Within r2SCAN, a neutral La vacancy (V_La) in La4PdNi [P4/mcc] (24-atom supercell, elemental reference states) (remark: doubtful: it includes the strain energy of another functional's geometry) is found to have a formation enthalpy of 0.94 eV. Within MACE-MPA-0 (machine-learned potential), a neutral He interstitial (He_i) in Ba5Ag3 [Fmmm] (32-atom host supercell, Ba-rich regime) is found to have a formation enthalpy of -0.10 eV. A Fe dopant on a Ga site (Fe_Ga) in hexagonal YGaO3 [P6_3cm] (site fraction 1/6) was studied in r2SCAN, where its total magnetic moment per cell equals 5 μB and its maximum atom-resolved spin moment equals 3.933 μB. Within TM, a (110)-oriented surface of MgAgCuIn [F-43m] (film 9.2 angstroms in thickness) (remark: doubtful: the cells may differ in a second way, such as a distortion that only some of them made, so their differences needn't come from the stated change) is found to have a WF of 4.17 eV. Within WC, FeRh2Al3 [P4/mmm] is found to have an electronic DOS in a window of about ±0.4 eV centered on the Fermi energy of 0.553 states/eV per atom. Within PBEsol, CaAg2Zn9 [C2/m] is found to have an electronic DOS in a window of about ±0.4 eV centered on the Fermi energy of 0.218 states/eV per atom. A (101)-oriented surface of Au8Al [I4/mmm] (film 10.8 angstroms in thickness) was studied in PBEsol, where its WF equals 5.13 eV. Within LDA, Cu substituting for Co (site 7 of 7) in IrRh6Co7 [P3m1] (14.3% Cu) is found to have an electronic DOS in a window of about ±0.4 eV centered on the Fermi energy of 1.340 states/eV per atom, a spin polarization around the Fermi energy of -4.91 %, a total magnetic moment per cell of 10.7 μB and a maximum atom-resolved spin moment of 1.636 μB.